Simulation summary

r²SCAN on r²SCAN+rVV10 geometries run on bare Mo(110), N atom (bonded to 2 C and Ta; one of 2 alike) of intact adsorbed Ta(NMe2)5, coverage 0.89 per nm² (remark: partly dissociated, with a bond stretched by over 18%; at best metastable, as a reacted form is lower) finished: Bader charge of N (ground state) = -1.25 e, range of the initial-state N 1s shifts over the like atoms (highest less lowest) = 0.25 eV
r²SCAN on r²SCAN+rVV10 geometries run on TiN(111), with a full layer of O in the places of the next N, and H on one O in three, surface N atom (bonded to 6 Ti; 2.3 Å below the surface's top heavy atom; one of 12 alike) (remark: an idealized termination) finished: Bader charge of N (ground state) = -1.80 e, Bader charge of N (with the core hole, counting its charge) = -1.51 e
r²SCAN on r²SCAN+rVV10 geometries run on hydroxylated monoclinic HfO2(001), with 7.6 bridging OH per nm², N atom (in C9H24HfN3; bonded to 2 C and Hf, and to Hf of the surface) of the adsorbed product of the step O-H* + Hf(NEtMe)4 → O-Hf(NEtMe)3* + HNEtMe, coverage 0.95 per nm² (remark: the product may have lower forms) finished: Bader charge of N (ground state) = -1.29 e, Bader charge of N (with the core hole, counting its charge) = -1.21 e, adsorbate's gain of Bader electrons with the core hole (which overstates the charge transfer) = 0.20
DFT-r2SCAN run on beta-Si3N4 (space group #176), Rh in an interstitial position (Rh_i), charge -1, atom: N with 3 Si at 1.74 to 1.76 Å and 1 Rh at 2.35 Å, 2.4 Å from the defect finished: Bader charge of N (ground state) = -2.29 e, change in the Bader charge of N (from the perfect crystal) = 0.02 e
r²SCAN on r²SCAN+rVV10 geometries run on TaN(100) (cubic, clean, distorted), surface N atom (bonded to Ta, and to C of the adsorbate; 1.6 Å above the adsorbate-free surface's top heavy atom) beside reacted CO (turned into CNO (with N from the slab, on Ta)), adsorbate coverage of 0.65 per nm² (remark: the thin slab distorts; the surface is metastable, as it has a lower form; includes a rearrangement of the slab; other products may be lower) finished: Bader charge of N (ground state) = -1.38 e, Bader charge of N (with the core hole, counting its charge) = -1.19 e
r²SCAN on r²SCAN+rVV10 geometries run on SiO2(101) (α-cristobalite, 4.9 NH2 nm⁻²), surface N atom (bonded to 2 H and Si, and to Hf of the adsorbate; 0.1 Å below the adsorbate-free surface's top heavy atom; one of 2 alike) beside the adsorbed product of the step N-H* + HfCl4 → N-HfCl3* + HCl, adsorbate coverage of 0.61 per nm² (remark: one of several forms of this termination; the surface is metastable, as it has a lower form; the product may have lower forms) finished: Bader charge of N (ground state) = -1.65 e, Bader charge of N (with the core hole, counting its charge) = -1.44 e, range of the initial-state N 1s shifts over the like atoms (highest less lowest) = 0.10 eV
r²SCAN on r²SCAN+rVV10 geometries run on bare α-Al2O3(0001), N atom (bonded to 2 C and Si) of intact adsorbed SiH(NMe2)3, coverage 0.73 per nm² finished: Bader charge of N (ground state) = -1.59 e, Bader charge of N (with the core hole, counting its charge) = -1.34 e, adsorbate's gain of Bader electrons with the core hole (which overstates the charge transfer) = 0.10
r²SCAN on r²SCAN+rVV10 geometries run on bare, unpassivated (110) NiAl, N atom (bonded to 2 C and Si, and to Al of the surface) of intact adsorbed SiH3(NEt2), adsorbate coverage of 1.08 per nm² finished: Bader charge of N (ground state) = -1.59 e, Bader charge of N (with the core hole, counting its charge) = -1.37 e, adsorbate's gain of Bader electrons with the core hole (which overstates the charge transfer) = 0.60
DFT-r2SCAN run on wurtzite GaN, Y on the Ga site (YGa), charge 0, atom: N with 3 Ga at 1.91 to 1.92 Å and 1 Y at 2.18 Å, 2.2 Å from the defect finished: Bader charge of N (ground state) = -1.69 e, change in the Bader charge of N (from the perfect crystal) = -0.08 e
DFT-r2SCAN run on Al (space group #225), diffusion of interstitial N, at the top of the highest barrier on the 3D diffusion pathway, 4 Al neighboring N finished: Bader charge of N = -2.46 e, Bader volume of N = 15.4 Å³
r²SCAN on r²SCAN+rVV10 geometries run on bare MgO(100), N atom (bonded to 2 C and Ti, and to Mg of the surface; N-C 1.46 Å, N-Ti 2.05 Å, N-surface Mg 2.32 Å; one of 2 alike) of intact adsorbed Ti(NMe2)4, coverage 0.71 per nm² finished: Bader charge of N (ground state) = -1.29 e, Bader charge of N (with the core hole, counting its charge) = -1.22 e, adsorbate's gain of Bader electrons with the core hole (which overstates the charge transfer) = 0.14
DFT-r2SCAN run on wurtzite AlN (space group P63mc), B on Al's site next to interstitial H, charge +1, atom: N with 1 H at 1.01 Å and 3 Al at 1.88 to 1.90 Å, 1.0 Å from the defect finished: Bader charge of N (ground state) = -1.99 e, change in the Bader charge of N (from the perfect crystal) = 0.41 e
DFT-r2SCAN run on Ir (space group #225), diffusion of interstitial N, at the top of the highest barrier on the 3D diffusion pathway, 3 Ir neighboring N finished: Bader charge of N = -0.84 e, Bader volume of N = 6.8 Å³
r²SCAN on r²SCAN+rVV10 geometries run on bare Si(100), with buckled dimers (p(2×2)), N atom (in C6H18N3Sn; bonded to 2 C and Sn) of reacted Sn(NMe2)4 (split into C6H18N3Sn (on Si) and C2H6N (on Si)), coverage 0.85 per nm² (remark: other products may be lower) finished: Bader charge of N (ground state) = -1.29 e, Bader charge of N (with the core hole, counting its charge) = -1.21 e, adsorbate's gain of Bader electrons with the core hole (which overstates the charge transfer) = 0.23
DFT-r2SCAN run on bixbyite In2O3 (space group #206), defect pair of N on the O site and Al on the In site (NO–AlIn), charge +1, on the In site with 6 O at 2.13 to 2.23 Å, atom: N with 1 O at 1.60 Å, 1 Al at 1.93 Å and 2 In at 2.30 Å, part of the defect finished: Bader charge of N (ground state) = -1.06 e
r²SCAN on r²SCAN+rVV10 geometries run on clean Rh(111), N atom (bonded to 2 C and Hf) of intact adsorbed Hf(NMe2)4, adsorbate coverage of 1.01 per nm² (remark: the hole is probably overscreened in this small cell; a charge-transfer final state, so the main line may lie higher) finished: Bader charge of N (with the core hole, counting its charge) = -1.18 e, adsorbate's gain of Bader electrons with the core hole (which overstates the charge transfer) = 0.71